| Formula | Space group | System | Method | Result |
|---|---|---|---|---|
| rock-salt BaTe | Fm-3m | +1.5% biaxial strain in the (110) plane | HSE06@PBE | calculated lowest direct band-gap energy E_dir 2.541 eV |
| Cd5Ag | P-6m2, hexagonal | - | PET-OMAD-S (machine-learned potential) | formation enthalpy -0.02 eV atom⁻¹ |